Computed values

Within LDA, the (001) surface of AlSiP3 in Pnma (6.1 Å film) is found to have an E_vac − E_CBM of 4.22 eV.

Within r²SCAN, the neutral point defect Sn_i in rhombohedral TiSn3S8 in R-3m, No. 166 (24-atom cell) is found to have a maximum host-atom displacement of 0.265 angstrom.

The (10-10) surface plane of ZrNiAl-type LaPdSn (6.6 Å film) was studied in HSE, where its calculated energy gap equals 0.00 eV.

Within HSE06+D3(BJ), the neutral point defect V_W (site 4 of 4) in rhombohedral W4MoS10 in R3m, No. 160 (45-atom cell, from the pure elements) (remark: doubtful: it includes the strain energy of another functional's geometry) is found to have an E_f of 6.86 eV.

The point defect Au_Zn (site 2 of 2) in rhombohedral Rh3Zn in R-3m, No. 166 (1 in 9) was studied in r2SCAN+SOC (remark: doubtful: it includes the strain energy of another functional's geometry), where its substitution energy E_sub equals 1.33 eV.

Within TM, orthorhombic HfGeSi2O8 in Cmm2, No. 35 is found to have a directionally averaged hole effective mass (harmonic mean) of 1.688 mₑ.

Within MS0, a (0001)-cut slab of CrAl3 (about 9 Å thick, with Zn for the outermost Al) is found to have a calculated energy gap of 0.00 eV.

Within r2SCAN+SOC, the neutral point defect V_Ge (next to 1 Ge, 2 Si and 1 Sn) in triclinic Sn5Ge3Si4 in P1, No. 1 (24-atom cell, from the pure elements) (remark: doubtful) is found to have an E_f of 1.57 eV.

Within GGA-PBEsol, hexagonal Ca2NiSi3 in P-62m, No. 189 is found to have a heat of formation of -0.54 eV atom⁻¹.

The (100) surface plane of tetragonal InAl4Sb5 in I-4, No. 82 (4.9 Å film) was studied in r²SCAN (remark: doubtful: it includes the strain energy of another functional's geometry), where its γ_surf equals 0.93 J m⁻².

Cs2Hg3Sn2S8 in P-1 was studied in GGA-PBEsol, where its B0 equals 16 GPa.

Within rVV10, orthorhombic ZrSnS2Se2 in Pmn21, No. 31 is found to have a wavenumber of the lowest-lying optical phonon at the Brillouin zone centre (negative if imaginary) of 19.01 cm⁻¹.